First-principles data

formula	symmetry	method	result
GaLaBa2S5	P-1, no. 2	r2SCAN+rVV10	electron effective mass m_e* (4° off the b-axis) 0.47 m_e; conduction-band effective mass 12° off the bc-plane normal 0.65 m_e; m_e* at 8° from the ab-plane normal 1.6 m_e
Mo4WSi3	I4/mcm, no. 140	r²SCAN	elastic constant C11 472 GPa; elastic constant C12 185 GPa; elastic constant C13 151 GPa; elastic constant C33 439 GPa; elastic constant C44 113 GPa; elastic constant C66 149 GPa